crystal of SnSe with potassium doping of 10^20.1 per cm³, thermally annealed at 275 °C following 400 °C growth at anion share 1 under hydrogen at 10^−2.5 bar; VASP (PBEsol with hybrid band edges) (remark: in holes, at the solubility limit); log₁₀ of the upper limit on doping in cm⁻³ 18.98